Calculated properties

Within Boltzmann equation in r2SCAN+rVV10, Mg1 Se2 [Pnnm] (temperature: 300) is found to have a mean lattice thermal conductivity at 300 K by the Boltzmann equation in r2SCAN of 6.57 W/(m K), a lattice thermal conductivity in r2SCAN with dispersion forces at 300 K in the worst direction of 4.92 W/(m K), a ratio of the lattice thermal conductivity in r2SCAN with dispersion forces at 300 K in the best direction to that in the worst of 1.8, a mean width of the phonons, as a share of their frequency, in r2SCAN with dispersion forces at 300 K of 1.6 % and a share of the lattice thermal conductivity that is tunnelling between modes at 300 K by the Boltzmann equation in r2SCAN of 1.59 %.
Au3 Rb1 Si2 Sn1 Te6 [P3] was studied in r2SCAN+rVV10, where its energy of formation equals -0.24 eV per atom.
Pt1 S2 [R-3m] (gap: HSE06, wavelength: 589, thickness: 500) was studied in r2SCAN with independent particles and HSE06's gap, where absorption reaches 1 per μm (remark: by direct transitions alone, 0.48 eV above the indirect gap), where its photon energy at which absorption reaches 1 per μm equals 1.92 eV.
Al1 Nb1 O6 Ti1 [Pc] was studied in a learned potential, harmonic, on a structure that the potential relaxed and DFT didn't, where its lowest optical phonon at Γ (negative if imaginary) by a learned potential equals 84 cm⁻¹, its highest phonon at Γ without the LO shift by a learned potential equals 868 cm⁻¹, its lowest phonon among the waves that double the cell (negative if imaginary) by a learned potential equals 77 cm⁻¹, its most imaginary phonon (negative, or 0 if there is none) by a learned potential equals 0 cm⁻¹, its top of the phonon spectrum by a learned potential equals 923 cm⁻¹ and its mean phonon frequency by a learned potential equals 422 cm⁻¹.
TmFe4Si2 [Pnnm] was studied in r2SCAN+DMFT at 600 K with a fixed double counting, where its resistivity's change with a tenth of the assumed scattering rate equals 5 % and its paramagnet's electronic thermal conductivity at 600 K by DMFT equals 8.9 W/(m K).
Be13 S15 Zn1 [Cm] was studied in r2SCAN, where its volume equals 14.9 Å³ per atom.
CeZr2GeO8 [I-42m] was studied in r2SCAN, where its density equals 6.15 g/cm³, its energy above competing phases equals 38 meV/atom and its cohesive energy equals 6.72 eV/atom.
Within r2SCAN, the (110) surface of Hf5BN4 [I4/m] is found to have a work function of 2.34 eV.
Within r2SCAN+U, V2SiO4 [Pnma] is found to have a shear modulus of 69 GPa and a Young's modulus of 178 GPa.
Within r2SCAN+rVV10, Mg1 Pb4 Se5 [I4/m] is found to have a volume of 27.4 Å³ per atom.
Within HSE06, Cu2 Mo1 O4 [P-1] (temperature: 300) is found to have a lattice thermal conductivity along c at 300 K by the Boltzmann equation in HSE06 of 1.12 W/(m K).
Within r2SCAN+rVV10, Cs1 O6 Sb2 [Fd-3m] is found to have a plasma frequency along a of 0.71 eV, a plasma frequency along b of 0.71 eV, a plasma frequency along c of 0.71 eV and a highest plasma frequency of any direction of 0.71 eV.